DFT results

According to r²SCAN + SOC, ZnAlBS4 [I-4] has a r2SCAN band gap with spin-orbit coupling of 3.44 eV.

According to r²SCAN + SOC, AlCl4 [P-1, No. 2] has a r2SCAN band gap with spin-orbit coupling of 3.26 eV.

At the r²SCAN + SOC level, C20H6F8N6O6 [P-1, No. 2] shows a r2SCAN band gap with spin-orbit coupling of 4.29 eV.

At the r²SCAN + SOC level, LaSe2I2 [P-1, No. 2] shows a r2SCAN band gap with spin-orbit coupling of 1.45 eV.

According to r²SCAN + SOC, NaLi2TaO4 [I-42m, No. 121] has a r2SCAN band gap with spin-orbit coupling of 5.51 eV.

According to r²SCAN + SOC, Rb3Y3TiSe8 [R-3m, No. 166] has a r2SCAN band gap with spin-orbit coupling of 0.99 eV.

At the r²SCAN + SOC level, B2CS [I-42d, No. 122] shows a r2SCAN band gap with spin-orbit coupling of 1.61 eV.

At the r²SCAN + SOC level, NaTaSeS [P63mc] shows a r2SCAN band gap with spin-orbit coupling of 0.67 eV.